Computed values

Calculations on CsCuF₆ (R3̄) (biaxial ε∥ = +0.5%, (101̄0) plane) with HSE06 hybrid DFT yield a lattice constant c of 8.010 angstrom, a density ρ of 3.567 g/cm³, an average distance from each atom to its closest neighbor of 1.930 angstrom, a shortest center-to-vertex distance in the F coordination polyhedron of 1.752 angstrom, a distance from F to its farthest first-shell neighbor of 1.752 angstrom and a strain perpendicular to the (101̄0) plane of -0.358 %.
With r2SCAN meta-GGA, we obtain for Mo₅Cr (C2/m) (uniaxial strain ε = -1% along [010]) a volume per atom of 14.9 Å3/atom.